DFT results

formula, symmetry, method, free-carrier plasma energy in the c direction [eV], direction-averaged ρλ [10⁻¹⁶ Ω m²], ρλ figure of merit for basal-plane transport [10⁻¹⁶ Ω m²], (ρλ)_c [10⁻¹⁶ Ω m²], excess enthalpy over a mechanical mixture of Pm-3m HfRu and Pm-3m AlRu [meV/atom], VRH Poisson's ratio
HfAl2Ru3, "P-3m1, no. 164", DFT (PBEsol), 4.225, 11.30, 11.06, 11.83, -19.08, 0.296